Simulation summary

Compound	Case	Functional	Remark	O K-edge XANES onset energy at σ = 0.25 Mb [eV]	O K-edge XAS intensity-weighted average energy (IWAE, 528–548 eV) [eV]	Oxygen K-edge absorption peak energy (1st of 2 peaks) [eV]	Position of the 2nd of 2 oxygen K-edge absorption peaks [eV]
InGaZnO4 with an amorphous structure	O atom (neighbours Zn at 2.06 Å (which has 4 O), In at 2.08 Å (5 O), In at 2.16 Å (6 O), In at 2.41 Å (6 O)), pristine structure from quench run 1, 1 eV line broadening, absolute energy scale set by the measured peak of ZnO	r2SCAN with half a core hole	such values missed their lab check; a learned potential made the glass	531.36	538.30	533.5	539.5